| Formula | Symmetry | Case | Method | Remark | Result |
|---|---|---|---|---|---|
| carbon (C) | Fd-3m | Al-Sn pair (Al<sub>C</sub>–Sn<sub>C</sub>), defect charge of +1 | DFT-r2SCAN | such values missed their lab check; one k-point can split like atoms by about 0.3 eV | C 1s binding-energy shift from the defect-free crystal in the initial-state approximation (average of 3 atoms 1.8 Å from the defect center) -0.13 eV; initial-state C 1s core-level binding energy shift relative to the pristine crystal, averaged over 2 atoms at 2.6 Å from the defect center (lower value of 2 inequivalent site types at that distance) 0.74 eV; initial-state ΔE<sub>B</sub>(C 1s) w.r.t. perfect crystal (avg. of 3 atoms at r = 2.6 Å from defect center, higher-valued of 2 site types at this r) 2.17 eV; C 1s binding-energy shift from the defect-free crystal in the initial-state approximation (average of 3 atoms 2.7 Å from the defect center) -0.86 eV; C 1s binding-energy shift from the defect-free crystal in the initial-state approximation (average of 3 atoms 3.0 Å from the defect center) 1.96 eV; C 1s binding-energy shift from the defect-free crystal in the initial-state approximation (average of 2 atoms 4.4 Å from the defect center) 1.06 eV |
| 4H-silicon carbide | P6<sub>3</sub>mc | As-F pair (As<sub>Si</sub>–F<sub>C</sub>), 4H, charge 0, sites Si[4 C, 1.89–1.90 Å] and C[4 Si, 1.89 Å] | DFT-r2SCAN | such values missed their lab check | C 1s binding-energy shift from the defect-free crystal in the initial-state approximation (average of 2 atoms 3.7 Å from the defect center) -0.08 eV; initial-state Si 2p BE shift vs. pristine bulk (one atom, 4.1 Å from defect center) 0.07 eV |